Q: What does HSE give for Rb$_2$Ga$_2$SiGe (P$\bar{6}$m2) (under biaxial strain of +1% in the (0001) plane)?
A: The theoretical smallest direct gap is 0.774 eV, the energy relative to the unstrained cell is 2.314 meV/atom and the mean in-plane stress, positive in tension is 1.210 GPa.

Task: estimate the DFT-LDA result for Mg$_4$PdTl (I422) (remark: doubtful: it includes the strain energy of another functional's geometry).
Answer: formation energy -0.2 eV per atom

Q: What does WC give for Cd$_4$HgS$_5$ (R3m)?
A: The hole mass (harmonic mean over directions) is 0.246 m_e.

When unstrained TiO2 (rutile, P42/mnm) is measured, the density is 4.2 g/cm³ (specific gravity).
Q: What does GGA-PBEsol give for TiO2 (Pna21) (-2% uniaxial strain along [010])?
A: The lattice constant a is 5.944 Å, the lattice constant b is 8.167 Å, the lattice constant c is 5.944 Å, the density is 1.839 g/cm³, the mean distance to the nearest neighbour is 1.803 Å and the shortest distance from O to its first shell of neighbours is 1.803 Å.

Q: What does GGA-PBEsol give for SrPtTeO$_6$ (P312)?
A: The elastic Debye temperature is 363.1 K.

Q: What does r²SCAN give for ScInGa$_2$N$_4$ (P3m1) (at p = 1.5 GPa)?
A: The lowest optical phonon at the zone centre (negative if imaginary) is 78.14 cm⁻¹, the mean lattice thermal conductivity at 300 K is 50.82 W/(m K), the lattice thermal conductivity across the c axis at 300 K is 62.69 W/(m K), the lattice thermal conductivity along the c axis at 300 K is 27.07 W/(m K) and the mean lattice thermal conductivity at 300 K with a single isotope of each element is 52.83 W/(m K).

Q: What does HSE give for AlGa$_2$As$_2$Sb (P3m1)?
A: The theoretical band gap is 0.5 eV.

Task: estimate the HSE result for Ca2RhPt3 (R-3m).
Answer: volume 18 Å³ per atom

Task: estimate the MACE-MPA-0+D3(BJ) (machine-learned potential) result for Au$_2$GeO$_3$ (Cc).
Answer: lowest optical phonon at the zone centre (negative if imaginary) 29.80 cm⁻¹

Task: estimate the HSE06+BSE result for Sr$_3$CaO$_4$ (Pm$\bar{3}$m).
Answer: refractive index at 589 nm with excitons 1.980

Q: What does HSE give for Nb$_6$Mo$_5$W (Imm2)?
A: The density of states within about 0.4 eV of the Fermi level is 0.596 states/eV per atom and the energy of mixing from NbW and NbMo in the Fd-3m structure is -0.577 meV/atom.

Q: What does TASK give for Ga3BN2P2 (P-4m2)?
A: The theoretical smallest direct gap is 0.949 eV.